First-principles data

Cu$_3$LiTe$_4$Ti in P-43m, +4.5% biaxial strain parallel to (111)
functional: rev-vdW-DF2
lowest optical-branch frequency at the BZ center (negative for an imaginary mode): 52.22 cm-1

AlCa$_2$LaN in P4/mmm
functional: hybrid DFT (HSE06)
C33: 116.3 GPa
C44: 48.59 GPa
VRH Poisson's ratio: 0.230
longitudinal wave velocity of the polycrystalline aggregate: 5.565 km/s
aggregate shear-wave velocity V$_S$: 3.295 km/s
θ$_D$ from elastic constants: 373.3 K

PdCuIn2 in P4/mmm
functional: DFT (r2SCAN)
density of states within about 0.2 eV of the Fermi energy: 0.263 states/eV per atom
average Fermi velocity: 10.23 10⁵ m/s
orientationally averaged unscreened plasma frequency: 7.098 eV
in-plane Drude plasma frequency: 7.152 eV
intraband plasma energy for polarisation parallel to the c axis: 6.989 eV
⟨ρλ⟩ (orientational average): 11.44 10⁻¹⁶ Ω m²

ordered InAs$_{0.25}$P$_{0.75}$ in Pm-3m, under uniaxial strain of +2% in the [110] direction
functional: DFT (LDA)
computed bandgap: 0.0 eV